Calculations on Ti_i in Si (charge +1, spin 3/2, about Td symmetry, nucleus: Si with 4 Si at 2.35 to 2.42 Å and 1 Ti at 2.77 Å, 2.77 Å from the atom with the most spin, mean of 6 alike) with r2SCAN on HSE06 geometries yield a spin-up minus spin-down electron count in the atom's Voronoi cell of 0.116 electrons.